First-principles data

At the r2SCAN+rVV10 level, Zr<sub>0.93</sub>Hf<sub>0.07</sub>O<sub>2</sub> glass (remark: a learned potential made the glass) shows a harmonic phonon specific heat at 500 K of 0.518 J/g·K and a harmonic phonon specific heat at 600 K of 0.535 J/g·K.
At the r2SCAN+rVV10 level, amorphous In53Al30Ga11Si6 oxide (remark: a learned potential made the glass) shows a harmonic phonon specific heat at 100 K of 0.182 J/g·K, a harmonic phonon specific heat at 150 K of 0.274 J/g·K, a harmonic phonon specific heat at 200 K of 0.348 J/g·K, a harmonic phonon specific heat at 250 K of 0.405 J/g·K, a harmonic phonon specific heat at room temperature of 0.448 J/g·K and a harmonic phonon specific heat at 400 K of 0.505 J/g·K.
At the r2SCAN+rVV10 level, Al<sub>0.56</sub>Zr<sub>0.26</sub>Hf<sub>0.18</sub>O<sub>0.69</sub>N<sub>0.69</sub> glass (remark: a learned potential made the glass) shows a harmonic phonon specific heat at 100 K of 0.153 J/g·K, a harmonic phonon specific heat at 150 K of 0.249 J/g·K, a harmonic phonon specific heat at 200 K of 0.331 J/g·K, a harmonic phonon specific heat at 250 K of 0.396 J/g·K, a harmonic phonon specific heat at room temperature of 0.447 J/g·K and a harmonic phonon specific heat at 400 K of 0.515 J/g·K.
At the r2SCAN level, amorphous Zr80Ti20 (remark: a learned potential made the glass) shows a harmonic phonon specific heat at 500 K of 0.298 J/g·K and a harmonic phonon specific heat at 600 K of 0.299 J/g·K.
At the r2SCAN+rVV10 level, amorphous As50Te50 (remark: a learned potential made the glass) shows a harmonic phonon specific heat at 100 K of 0.189 J/g·K, a harmonic phonon specific heat at 150 K of 0.216 J/g·K, a harmonic phonon specific heat at 200 K of 0.228 J/g·K, a harmonic phonon specific heat at 250 K of 0.234 J/g·K, a harmonic phonon specific heat at room temperature of 0.238 J/g·K and a harmonic phonon specific heat at 400 K of 0.241 J/g·K.
According to r2SCAN, non-crystalline Co<sub>71</sub>Ti<sub>15</sub>B<sub>14</sub> (remark: a learned potential made the glass) has a harmonic phonon specific heat at 100 K of 0.237 J/g·K, a harmonic phonon specific heat at 150 K of 0.330 J/g·K, a harmonic phonon specific heat at 200 K of 0.382 J/g·K, a harmonic phonon specific heat at 250 K of 0.414 J/g·K, a harmonic phonon specific heat at room temperature of 0.435 J/g·K and a harmonic phonon specific heat at 400 K of 0.458 J/g·K.
At the r2SCAN level, non-crystalline Co<sub>45</sub>B<sub>35</sub>Fe<sub>20</sub> (remark: a learned potential made the glass) shows a harmonic phonon specific heat at 500 K of 0.554 J/g·K and a harmonic phonon specific heat at 600 K of 0.567 J/g·K.
At the r2SCAN+rVV10 level, SnO<sub>2</sub>-Al<sub>2</sub>O<sub>3</sub>-In<sub>2</sub>O<sub>3</sub>-Ga<sub>2</sub>O<sub>3</sub> glass (molar ratio 45:19.4:18.6:17.1) (remark: a learned potential made the glass) shows a harmonic phonon specific heat at 500 K of 0.525 J/g·K and a harmonic phonon specific heat at 600 K of 0.545 J/g·K.
According to r2SCAN+rVV10, amorphous Ge31Te50Se19 (remark: a learned potential made the glass) has a harmonic phonon specific heat at 100 K of 0.187 J/g·K, a harmonic phonon specific heat at 150 K of 0.214 J/g·K, a harmonic phonon specific heat at 200 K of 0.227 J/g·K, a harmonic phonon specific heat at 250 K of 0.233 J/g·K, a harmonic phonon specific heat at room temperature of 0.237 J/g·K and a harmonic phonon specific heat at 400 K of 0.241 J/g·K.
According to r2SCAN, non-crystalline Zr<sub>62</sub>Nb<sub>22</sub>P<sub>10</sub>Si<sub>6</sub> (remark: a learned potential made the glass) has a harmonic phonon specific heat at 100 K of 0.197 J/g·K, a harmonic phonon specific heat at 150 K of 0.244 J/g·K, a harmonic phonon specific heat at 200 K of 0.267 J/g·K, a harmonic phonon specific heat at 250 K of 0.279 J/g·K, a harmonic phonon specific heat at room temperature of 0.287 J/g·K and a harmonic phonon specific heat at 400 K of 0.294 J/g·K.
At the r2SCAN+rVV10 level, Te<sub>35</sub>As<sub>30</sub>Ge<sub>20</sub>Sn<sub>15</sub> glass (remark: a learned potential made the glass) shows a harmonic phonon specific heat at 500 K of 0.247 J/g·K and a harmonic phonon specific heat at 600 K of 0.248 J/g·K.
At the r2SCAN+rVV10 level, Al<sub>2</sub>O<sub>3</sub>-SiO<sub>2</sub> glass (molar ratio 40.8:59.2) (remark: a learned potential made the glass) shows a harmonic phonon specific heat at 100 K of 0.242 J/g·K, a harmonic phonon specific heat at 150 K of 0.406 J/g·K, a harmonic phonon specific heat at 200 K of 0.549 J/g·K, a harmonic phonon specific heat at 250 K of 0.668 J/g·K, a harmonic phonon specific heat at room temperature of 0.764 J/g·K and a harmonic phonon specific heat at 400 K of 0.905 J/g·K.
At the r2SCAN+rVV10 level, Te<sub>40</sub>As<sub>28</sub>Se<sub>24</sub>Sb<sub>8</sub> glass (remark: a learned potential made the glass) shows a harmonic phonon specific heat at 500 K of 0.245 J/g·K and a harmonic phonon specific heat at 600 K of 0.245 J/g·K.
At the r2SCAN+rVV10 level, amorphous Ge19As17Se64 (remark: a learned potential made the glass) shows a harmonic phonon specific heat at 500 K of 0.317 J/g·K and a harmonic phonon specific heat at 600 K of 0.319 J/g·K.
At the r2SCAN+rVV10 level, Te<sub>32</sub>Se<sub>31</sub>Ge<sub>23</sub>Sn<sub>14</sub> glass (remark: a learned potential made the glass) shows a harmonic phonon specific heat at 100 K of 0.193 J/g·K, a harmonic phonon specific heat at 150 K of 0.221 J/g·K, a harmonic phonon specific heat at 200 K of 0.233 J/g·K, a harmonic phonon specific heat at 250 K of 0.240 J/g·K, a harmonic phonon specific heat at room temperature of 0.244 J/g·K and a harmonic phonon specific heat at 400 K of 0.248 J/g·K.
According to r2SCAN+rVV10, As<sub>37</sub>Se<sub>34</sub>Te<sub>29</sub> glass (remark: a learned potential made the glass) has a harmonic phonon specific heat at 500 K of 0.268 J/g·K and a harmonic phonon specific heat at 600 K of 0.270 J/g·K.
At the r2SCAN+rVV10 level, amorphous Al89La11 oxynitride with 43% N (remark: a learned potential made the glass) shows a harmonic phonon specific heat at 100 K of 0.191 J/g·K, a harmonic phonon specific heat at 150 K of 0.329 J/g·K, a harmonic phonon specific heat at 200 K of 0.451 J/g·K, a harmonic phonon specific heat at 250 K of 0.552 J/g·K, a harmonic phonon specific heat at room temperature of 0.631 J/g·K and a harmonic phonon specific heat at 400 K of 0.740 J/g·K.
At the r2SCAN+rVV10 level, B<sub>0.45</sub>C<sub>0.05</sub>N<sub>0.4</sub>H<sub>0.1</sub> glass (2.497 g/cc) (remark: a learned potential made the glass) shows a harmonic phonon specific heat at 500 K of 1.41 J/g·K and a harmonic phonon specific heat at 600 K of 1.58 J/g·K.
At the r2SCAN+rVV10 level, Se<sub>60</sub>As<sub>34</sub>In<sub>6</sub> glass (remark: a learned potential made the glass) shows a harmonic phonon specific heat at 500 K of 0.307 J/g·K and a harmonic phonon specific heat at 600 K of 0.309 J/g·K.
At the r2SCAN+rVV10 level, Sn<sub>0.56</sub>Ga<sub>0.23</sub>In<sub>0.21</sub>O<sub>1.78</sub> glass (remark: a learned potential made the glass) shows a harmonic phonon specific heat at 500 K of 0.458 J/g·K and a harmonic phonon specific heat at 600 K of 0.473 J/g·K.
At the r2SCAN+rVV10 level, amorphous Sn52Ge28W20 oxide (remark: a learned potential made the glass) shows a harmonic phonon specific heat at 100 K of 0.162 J/g·K, a harmonic phonon specific heat at 150 K of 0.238 J/g·K, a harmonic phonon specific heat at 200 K of 0.297 J/g·K, a harmonic phonon specific heat at 250 K of 0.343 J/g·K, a harmonic phonon specific heat at room temperature of 0.378 J/g·K and a harmonic phonon specific heat at 400 K of 0.425 J/g·K.
According to r2SCAN+rVV10, In<sub>0.95</sub>Sn<sub>0.05</sub>O<sub>1.525</sub> glass (remark: a learned potential made the glass) has a harmonic phonon specific heat at 100 K of 0.165 J/g·K, a harmonic phonon specific heat at 150 K of 0.238 J/g·K, a harmonic phonon specific heat at 200 K of 0.293 J/g·K, a harmonic phonon specific heat at 250 K of 0.332 J/g·K, a harmonic phonon specific heat at room temperature of 0.360 J/g·K and a harmonic phonon specific heat at 400 K of 0.394 J/g·K.
According to r2SCAN+rVV10, B<sub>2</sub>O<sub>3</sub>-Al<sub>2</sub>O<sub>3</sub>-SiO<sub>2</sub> glass (molar ratio 34.5:33.6:31.9) (remark: a learned potential made the glass) has a harmonic phonon specific heat at 100 K of 0.277 J/g·K, a harmonic phonon specific heat at 150 K of 0.441 J/g·K, a harmonic phonon specific heat at 200 K of 0.585 J/g·K, a harmonic phonon specific heat at 250 K of 0.708 J/g·K, a harmonic phonon specific heat at room temperature of 0.811 J/g·K and a harmonic phonon specific heat at 400 K of 0.969 J/g·K.
At the r2SCAN+rVV10 level, Si<sub>0.71</sub>Ca<sub>0.19</sub>B<sub>0.1</sub>O<sub>0.38</sub>N<sub>0.92</sub> glass (remark: a learned potential made the glass) shows a harmonic phonon specific heat at 100 K of 0.218 J/g·K, a harmonic phonon specific heat at 150 K of 0.368 J/g·K, a harmonic phonon specific heat at 200 K of 0.500 J/g·K, a harmonic phonon specific heat at 250 K of 0.614 J/g·K, a harmonic phonon specific heat at room temperature of 0.709 J/g·K and a harmonic phonon specific heat at 400 K of 0.851 J/g·K.